vdW-DF predicts that the (001) surface of Mg4YPt2 in P42/mnm (8.9 Å film) (remark: doubtful: it includes the strain energy of another functional's geometry) has a surface energy per unit area of 1.13 J/m².
r2SCAN predicts that a neutral Cu vacancy in NiCu2Al4 in I4/mmm (28-atom cell, from the pure elements) has a formation energy E_f of 0.49 eV.